{"formula": "TiNbSi2As2", "sg": "P4mm", "case": "Mo substituting for Ti, 1 in 4", "xc": "OFR2", "remark": "doubtful: it includes the strain energy of another functional's geometry", "energy of substitution [eV]": 0.85}
{"formula": "In5Sn2Bi5", "sg": "C2/m", "case": "Mg substituting for Bi (12-fold site), 1 in 15", "xc": "BEEF-vdW", "remark": "doubtful: it includes the strain energy of another functional's geometry", "energy of substitution [eV]": -0.03}
{"formula": "ZrCo2BSi", "sg": "I4mm", "case": "substitutional Pd impurity at the Co site, 1/10 substitution", "xc": "SOGGA", "energy of substitution [eV]": 0.53}
{"formula": "ZrSnS3Se", "sg": "P1", "case": "substitutional W impurity at the Sn site (5-fold site), 1/4 substitution", "xc": "MACE-MPA-0 (machine-learned potential)", "remark": "doubtful: it includes the strain energy of another functional's geometry", "energy of substitution [eV]": -0.05}
{"formula": "Zn3S2Se", "sg": "P21", "case": "B substituting for Zn (site 2 of 3), 1 in 12", "xc": "LDA", "remark": "doubtful: it includes the strain energy of another functional's geometry", "energy of substitution [eV]": 3.17}
{"formula": "BaIr2Sn2", "sg": "Cmme", "case": "substitutional Ge impurity at the Sn site (4-fold site), 1/12 substitution", "xc": "AM05", "remark": "doubtful: it includes the strain energy of another functional's geometry", "energy of substitution [eV]": -0.01}
{"formula": "YScO3", "sg": "Pnma", "case": "Re substituting for Sc, 1 in 8", "xc": "r2SCAN", "energy of substitution [eV]": 7.65}
{"formula": "barium metaniobate", "sg": "Pbam", "case": "substitutional Re impurity at the Nb site, 1/8 substitution", "xc": "r²SCAN+rVV10", "energy of substitution [eV]": 5.21}